| Crystal | Space group | Case | Theory | Result | experiment |
|---|---|---|---|---|---|
| ordered CuGa0.5Al0.5Se2 | I-4 | - | WC | theoretical minimum vertical band gap 0.410 eV | - |
| H4NF-III | - | sheared by +1.5% between the [110] and [001] axes | DFT-HSE06 | theoretical minimum vertical band gap 8.579 eV; energy difference ΔE with respect to the unstrained lattice 0.053 meV per atom; shearing stress 0.195 GPa | - |
| tin niobate (SnNb2O6) | C2/c | - | HISS+SOC | theoretical minimum vertical band gap 3.048 eV | - |
| CaO | P63/mmc | - | WC | theoretical minimum vertical band gap 3.428 eV | CaO (NaCl structure, Fm-3m): smallest direct gap = 6.88 eV (2 K, at X) |
| ordered Ga0.5Al0.5BN2 | R3m | P = 9 GPa | DFT-HSE06 | theoretical minimum vertical band gap 5.207 eV | - |
| Cs2PbBr4 | C2/m | +1% biaxial strain in the (010) plane | DFT-PBEsol | theoretical minimum vertical band gap 2.946 eV | - |
| LuFCl2 | C2/c | at 16 GPa | DSH | theoretical minimum vertical band gap 7.689 eV | - |
| Sc2InGaN4 | Amm2 | -3.6% uniaxial strain along [100] | PBE0 | theoretical minimum vertical band gap 3.665 eV | - |
| NaAgF2 | P2_1/m | - | DFT-HSE06 | theoretical minimum vertical band gap 3.196 eV | - |
| Cd6S5Se | C2/m | - | HISS | theoretical minimum vertical band gap 1.355 eV | - |
| Na3In2GaO6 | P-31m | +2% [0001] uniaxial strain | DFT-HSE06 | theoretical minimum vertical band gap 3.725 eV | - |
| CuYCl4 | I-4 | - | DFT-r2SCAN | theoretical minimum vertical band gap 3.281 eV | - |
| LaLiOSe | P4/nmm | - | DFT-HSE06 | theoretical minimum vertical band gap 3.700 eV; direction-averaged hole mass mh (harmonic mean) 0.619 mₑ | - |
| La3CuSnSe7 | P63 | - | DFT-HSE06 | theoretical minimum vertical band gap 2.311 eV | - |
| Ag2NaInI4 | P2/m | - | r2SCAN+SOC | theoretical minimum vertical band gap 2.232 eV | - |
| lithium niobite (LiNbO2) | - | uniaxially strained by +3% along [11-20], zero transverse strain | DFT-HSE06 | theoretical minimum vertical band gap 2.100 eV | - |
| RbMgAgTe2 | I-4m2 | +1% [001] uniaxial strain | DFT-HSE06 | theoretical minimum vertical band gap 2.331 eV | - |
| ordered Mg0.25Cd0.75O | Cmmm | - | DFT-HSE06 | theoretical minimum vertical band gap 1.295 eV | - |
| Zr2SnS2Se4 | P3m1 | - | rVV10 | theoretical minimum vertical band gap 0.867 eV | - |
| 3R-indium monoselenide | - | sheared by +2.25% between the [1-100] and [11-20] axes | evGW@r2SCAN | theoretical minimum vertical band gap 1.531 eV | unstrained InSe (rhombohedral, R3m): smallest direct gap = 1.35 eV |
| Cs2TiF4Cl2 | C2/m | P = 3 GPa | HISS | theoretical minimum vertical band gap 5.549 eV | - |
| sodium peroxide (NaO) | P6_3/mmc | P = 4.5 GPa | LC-ωPBE | theoretical minimum vertical band gap 10.06 eV | - |
| CsSbS2 | R-3m | - | TASK | theoretical minimum vertical band gap 1.990 eV | - |
| RbTlS | P3m1 | - | DFT-HSE06 | theoretical minimum vertical band gap 2.225 eV | - |
| magnesium sulfide (MgS) | P6_3mc | - | evGW@r2SCAN | theoretical minimum vertical band gap 5.842 eV | - |
| LiIn3As2Te2 | P-4m2 | - | optB86b-vdW | theoretical minimum vertical band gap 0.305 eV | - |
| ordered In0.2Ga0.4Al0.4P | I-4m2 | - | M08-SO | theoretical minimum vertical band gap 3.948 eV | - |
| LiSc2NbO6 | R3 | +1.5% biaxial strain in the (0001) plane | DFT-HSE06 | theoretical minimum vertical band gap 5.525 eV; energy difference ΔE with respect to the unstrained lattice 5.243 meV per atom; mean in-plane stress (negative in compression) 4.770 GPa | - |
| CdZn2O3 | P6_3mc | - | DFT-HSE06 | theoretical minimum vertical band gap 1.651 eV | - |
| Te2As2S | R-3m | at 1 GPa | HSE06+D3(BJ) | theoretical minimum vertical band gap 0.811 eV | - |
| K2NaLiSSe | Pmm2 | +0.5% biaxial strain in the (100) plane | DFT-HSE06 | theoretical minimum vertical band gap 3.490 eV | - |
| Sc2PbSnO6 | R3 | +1% biaxial strain in the (0001) plane | DD-r2SCANH | theoretical minimum vertical band gap 4.186 eV | - |